Computed values

We ran r²SCAN+rVV10 on polar Pca2₁ ZrO$_{2}$ containing Sr on 3.12% of cation sites together with compensating O-site vacancies on 1.56% of O sites (in-plane lattice fixed to the polar phase's (001) plane at -2% biaxial strain, most stable orientation of this phase, one Zr$_{31}$SrO$_{63}$ special quasirandom structure) and found that its Bader charge of Sr (average) is 1.59 e, its Bader charge of Zr (average) is 2.68 e and its Bader charge of O (average) is -1.34 e.